Formula	Symmetry	System	Theory	Remark	Result
reaction WS⁺(g) → W(g) + S⁺(g)	-	-	ωB97M-V//ωB97X-D3(BJ)	not checked against measurements; includes a large, rough spin-orbit shift; a ground state's spin is unsure	dissociation energy (T = 0 K) 7.84 eV
amorphous SiO2 with 4.1 OH per nm²	-	(2,4-dimethylpentadienyl)(ethylcyclopentadienyl)ruthenium adsorbed on a full inhibitor layer of trimethoxy(propyl)silane (bound by Si(nPr)(OMe)3 + H* → SiC5H13O2* + CH4O; 2.8 per nm²), 1.45 nm² cell, gas at 10 Pa	transition-state theory on rev-vdW-DF2//r²SCAN+rVV10	not checked against measurements; one patch of a glass that a learned potential made; the slab has a lower form; with estimated vibrations	log10 θeq of the intact molecule at 250 °C, neglecting reactions -10.1
Cd3In	Pm-3m, cubic	-	RPBE + Boltzmann transport with electron-phonon scattering	the same calculation in r2SCAN missed its lab check on Hall coefficients for a constant mean free path; the lattice has imaginary phonons at 295 K in one or more functionals	ordinary Hall effect (OHE) coefficient at 295 K (weak field, negative for electrons) -0.936 ×10⁻¹⁰ m³/C; μ_Hall (T = 295 K, e-ph scattering only) 6.6 cm2/V·s
a-InGaZnO4	-	O atom (neighbours Ga at 1.85 Å (which has 4 O), Ga at 1.96 Å (5 O), In at 2.16 Å (5 O)), defect-free, quenched sample 1	LAK ΔSCF on r²SCAN geometries	not checked against measurements; a learned potential made the glass	O 1s core-level binding energy shift relative to the O average in the defect-free film 0.55 eV
gaseous OsF4	-	name: osmium tetrafluoride	PBE0-D3(BJ)//ωB97X-D3(BJ)	a ground state's spin is unsure	electronic energy of the triplet state with respect to the quintet state 0.14 eV
amorphous In-Ga-Zn oxide (In:Ga:Zn = 3:1:1)	-	O atom (bonded to 2 In, 1 Ga and 1 Zn at 1.87 to 2.54 Å), defect-free, quenched sample 3	r2SCAN	such values missed their lab check; a learned potential made the glass	¹⁷O quadrupolar coupling constant C_Q -2.64 MHz; asymmetry parameter η of the electric field gradient tensor 0.70
Cu(111) slab, initially bare, with N surface coverage of 13.7 atoms per square nanometre	-	reaction 1/2 N2(g) → N(surface), 0.66 nm² cell	rev-vdW-DF2//r²SCAN+rVV10	r2SCAN+rVV10 missed its lab check; a rebuilt layer, which a real surface needn't reach	average ΔE of reaction over the coverage range from zero to the present coverage 1.10 eV; avg. reaction energy, initial coverage 9.1 nm⁻², final coverage as stated 1.44 eV
wurtzite-type GaN with boron substituted on 2.08% of the cation sites	-	stress-free, one quasi-random Ga47BN48 cell, single domain	r2SCAN	not checked against measurements	piezoelectric tensor component e33 0.70 C/m2; piezoelectric tensor component e31 -0.40 C/m2; piezoelectric tensor component e15 -0.27 C/m2; e31,f -0.56 C/m2
H/Si(001)-(2×1) (fully covered apart from the reacting sites)	-	band of the rock of CH3 bonded to Si (mixed with the wag of SiH2 bonded to C and Ge; the higher in wavenumber of 2 such; 2 modes per cell) at the reacting site after the step SiH3CH3(g) → SiH2CH3* + H* (at the two atoms of one dimer (bare Ge and bare Ge)), 2.4 nm² cell	rev-vdW-DF2	the product may have lower forms	intensity-weighted mean harmonic frequency 838 1/cm
organosilicate glass (SiCOH) with 25% of its bridges as Si-CH2-Si (Si32C16O48H32 model)	-	reaction Si-O + NH3 → Si-NH2 + H-O of one molecule with one Si-O bond, at one 1.62 Å bond picked for a low transition state, with the attacked Si bonded to 4 O, and the leaving O to 2 Si at an angle of 135° to the bond	r²SCAN+rVV10	this method missed its lab check on reaction energies; the glass is a bond-switching model	ΔG_rxn (25 °C, each gas at 1 bar) 0.84 eV; ΔG_rxn (400 °C, each gas at 1 bar) 1.44 eV; ΔG_rxn (900 °C, each gas at 1 bar) 2.18 eV
gas-phase dissociation SeH(OEt)⁻ → Se(OEt) + H⁻	-	-	ωB97M-V//ωB97X-D3(BJ)	not checked against measurements	dissociation energy (T = 0 K) 2.73 eV
rutile TiO2 with 1 Hf for Ti in 8 formula units	-	(110) film at -2% biaxial strain, space group C2/m	r²SCAN+rVV10	not checked against measurements; for one orientation of the dopants	O weight at the valence band maximum (VBM) 0.97; Ti weight at the conduction band minimum (CBM) 0.91; O weight at the conduction band minimum (CBM) 0.07
sinoite (Si2N2O)	-	hydrogen interstitial paired with phosphorus incorporated on the silicon sublattice (H_i–P_Si), charge -1, spin 1/2, about C1 symmetry, nucleus: Si with 1 O at 1.62 Å and 3 N at 1.73 to 1.74 Å, 3.11 Å from the atom with the most spin	r²SCAN on HSE06 geometries	this charge is never the stable one	spin-up minus spin-down electron count in the atom's Voronoi cell 0.007 electrons
a-Ga2O3	-	O atom (bonded to 3 Ga; 2.64 Å from the defect) at interstitial H (charge -1; as H on metal; nearest metals Ga at 1.6 Å, Ga at 2.3 Å, Ga at 2.6 Å, Ga at 2.7 Å and Ga at 3.1 Å)	r2SCAN	such values missed their lab check; a learned potential made the glass; usually not the lowest form at this charge; includes a lasting rearrangement of the glass	¹⁷O quadrupolar coupling constant C_Q 5.28 MHz; asymmetry parameter η of the electric field gradient tensor 0.56
amorphous In-Ga-Zn oxide (In:Ga:Zn = 1:4:1)	-	O atom (bonded to 3 Ga; 3.97 Å from the defect) at interstitial H (charge +1; as a hydroxyl; nearest metals Ga at 2.3 Å, Zn at 2.5 Å, Ga at 2.5 Å, Ga at 2.5 Å and Zn at 2.8 Å)	LAK on r²SCAN geometries	such values missed their lab check; a learned potential made the glass	¹⁷O quadrupolar coupling constant C_Q -3.83 MHz
amorphous Al2O3 with 7.2 OH sites per square nanometer on which Ru(dmbd)(CO)3 has released CO to leave adsorbed Ru(dmbd)(CO)2	-	H2 adsorbed, 1.11 nm² cell, gas at 10 Pa	transition-state theory on ωB97M-V//r²SCAN+rVV10	not checked against measurements; one patch of a glass that a learned potential made; the slab has a lower form	log10 θeq of the intact molecule at 250 °C, neglecting reactions -7.1
monoclinic ZrO2	P2_1/c, monoclinic	tellurium incorporated on the oxygen sublattice (TeO), on the O site with 3 Zr neighbours at a mean 2.09 Å, net spin 1 μB at charge +1 and 0 μB at charge 0	r2SCAN	it has rearranged away from the named sites; one charge is never the lowest (negative U); such values missed their lab check	structural relaxation energy of the q = +1 state from the atomic positions of the q = 0 state 0.88 eV; Huang–Rhys factor in charge state +1, starting from the geometry of charge state 0 30; effective vibrational energy ħΩ of the charge +1 state along the +1/0 configuration coordinate 23 meV; structural relaxation energy of the q = 0 state from the atomic positions of the q = +1 state 1.01 eV; Huang–Rhys factor in charge state 0, starting from the geometry of charge state +1 33; effective vibrational energy ħΩ of the charge 0 state along the +1/0 configuration coordinate 25 meV
strontium-doped Hf0.5Zr0.5O2, monoclinic P21/c polymorph, 3.12% cation-site substitution, 1.56% of O sites vacant as compensation	-	stress-free, one quasi-random Zr16Hf15SrO63 cell	PBEsol	not checked against measurements	energy referenced to the polar Pca21 structure -42.2 meV per formula unit
SiBr2_ads → SiBr_ads + Br_ads on silicon-terminated TiSi2(111) with the C54 structure	-	-	optB88-vdW//rev-vdW-DF2	not checked against measurements	energy of reaction with all species adsorbed separately 0.09 eV
gas-phase DEA reaction SiFBrI2 + e⁻ → SiFI2 + Br⁻	-	-	ωB97M-V//ωB97X-D3(BJ)	not checked against measurements	thermodynamic threshold energy at 0 K 0.55 eV
gaseous ZnCl(NSi2H6)	-	name: chloro(disilylamido)zinc	CCSD(T)//ωB97X-D3(BJ)	not checked against measurements	vertical ionization potential 9.81 eV; first adiabatic ionization energy 9.28 eV; adiabatic electron affinity 0.96 eV; VDE (anion) 2.45 eV
amorphous gallium-zinc oxide (1:1 Ga:Zn)	-	O atom (bonded to 1 Ga and 3 Zn; 2.87 Å from the defect) at an O vacancy holding one H (charge -1; as H on metal; the missing O was bonded to 2 Ga and 1 Zn; nearest metals Ga at 1.9 Å, Zn at 1.9 Å, Ga at 2.4 Å, Zn at 3.2 Å and Ga at 3.3 Å)	LAK on r²SCAN geometries	such values missed their lab check; a learned potential made the glass; metals trap two of the electrons, and in HSE06 such forms are almost never as stable as charge +1	¹⁷O quadrupolar coupling constant C_Q 3.08 MHz
a-HfO2 with an OH site density of 6.7 sites/nm²	-	reaction O-H* + Hf(NMe2)4 → O-Hf(NMe2)3* + HNMe2 (Hf(NMe2)4 = tetrakis(dimethylamido)hafnium) at a full inhibitor layer of aniline (bound by aniline + OH* → C6H6N* + H2O; 4.2 per nm²), 1.19 nm² cell, gas at 10 Pa	transition-state theory on rev-vdW-DF2//r²SCAN+rVV10	not checked against measurements; a surface atom is drawn up, over an unknown barrier; an unconfirmed saddle; one patch of a glass that a learned potential made; with estimated vibrations	log10 of the first-order rate constant for reaction of the adsorbed species, in s⁻¹, at 250 °C -13.0
a-In2O3	-	O atom (bonded to 4 In; 3.54 Å from the defect) at interstitial H (charge -1; as a hydroxyl; nearest metals In at 2.7 Å, In at 2.8 Å, In at 2.9 Å, In at 3.0 Å and In at 3.1 Å)	r2SCAN	such values missed their lab check; a learned potential made the glass; it may ionize in a larger cell; metals trap two of the electrons, and in HSE06 such forms are almost never as stable as charge +1	¹⁷O quadrupolar coupling constant C_Q 2.73 MHz; asymmetry parameter η of the electric field gradient tensor 0.60
wurtzite BeO	P63mc	Cu on Be's site	r2SCAN	this charge state isn't settled	Bader charge on Cu for defect charge state q = +2 1.42 e
AlH2(CH3)* ⟶ AlH(CH3)* + H* at the Al-terminated (110) facet of γ-phase TiAl	-	-	rev-vdW-DF2	this method missed its lab check	activation energy (Ea) relative to the adsorbed reactant state 0.01 eV; Ea,app (from the gas-phase reactant) -2.02 eV
reaction AlH(acac)* → Al(acac)* + H* on Ru(0001)	-	acac: acetylacetonate	r²SCAN+rVV10//rev-vdW-DF2	this method puts whole depositions too far uphill	energy of reaction with all species adsorbed separately -0.22 eV
O vacancy in amorphous In–Ga–Zn–O with a cation ratio In:Ga:Zn of 3:1:2	-	168-atom sample no. 7	DD-PBE0 + transition-state theory with r²SCAN prefactors	a learned potential made the glass; not checked against measurements	activation energy of diffusion for the defect in the +2 charge state, 100–400 °C 1.66 eV; log10 of the Arrhenius prefactor of the diffusivity in cm²/s for charge +2 between 100 and 400 °C -1.3
amorphous oxide with a metal composition of In:Ga:Zn = 5:1:3	-	O atom (bonded to 1 In and 2 Ga; 2.98 Å from the defect) at an O vacancy holding one H (charge +1; as H on metal; the missing O was bonded to 2 In, 1 Ga and 1 Zn; nearest metals In at 2.0 Å, In at 2.2 Å, Zn at 2.5 Å, Ga at 2.8 Å and Zn at 3.6 Å)	HSE06 on r²SCAN geometries	such values missed their lab check; a learned potential made the glass; the structure isn't a minimum in HSE06	¹⁷O quadrupolar coupling constant C_Q 5.31 MHz
the gas-phase dissociation SnOBr2 → SnOBr + Br	-	-	B2GP-PLYP-D3(BJ)//ωB97X-D3(BJ)	not checked against measurements	bond dissociation energy D_0 2.47 eV
free pair of neutral molybdenum and iodine atoms	-	lowest electronic state found, relative to the separate atoms	scalar-relativistic PBE0	not checked against measurements	V(r = 0.8 Å) 635.2 eV; V(r = 0.9 Å) 404.6 eV; V(r = 1 Å) 266.6 eV; V(r = 1.1 Å) 178.4 eV; V(r = 1.2 Å) 120.3 eV; V(r = 1.3 Å) 81.64 eV
adsorbed RuF4 on Al-terminated RuAl(100)	-	-	r²SCAN+rVV10//rev-vdW-DF2	the same calculation in rev-vdW-DF2 missed its lab check on binding energies	Gibbs free energy change on adsorption (harmonic) at 200 °C and 10 Pa -6.99 eV; Gibbs free energy change on adsorption (harmonic) at 300 °C and 10 Pa -6.68 eV; Gibbs free energy change on adsorption (harmonic) at 400 °C and 10 Pa -6.39 eV